{"compound": "In4Pd2MgSr", "space_group": "Amm2", "method": "r2SCAN", "electrons per atom (filled shells, Pd 4d)": 9.4, "band centre from the Fermi level (filled shells, Pd 4d) [eV]": -3.26, "electrons per atom (filled shells, In 5s)": 1.2, "band centre from the Fermi level (filled shells, In 5s) [eV]": -5.71, "electrons per atom (filled shells, In 5p)": 2.4, "band centre from the Fermi level (filled shells, In 5p) [eV]": -2.79}
{"compound": "MnLa2N3", "space_group": "Immm", "method": "HSE06", "calculated least direct gap [eV]": 0.94}
{"compound": "Cs2Co3RhF12", "space_group": "C2/m", "method": "r2SCAN+U", "net magnetic moment [μB per atom]": 0.16}
{"compound": "Pt2Ca2P", "space_group": "C2/c", "method": "r2SCAN", "interband ε2 (0.5 eV)": 43, "interband ε2 (0.75 eV)": 26, "interband ε2 (1 eV)": 20, "interband ε2 (1.25 eV)": 15, "interband ε2 (1.5 eV)": 13, "interband ε2 (2 eV)": 10}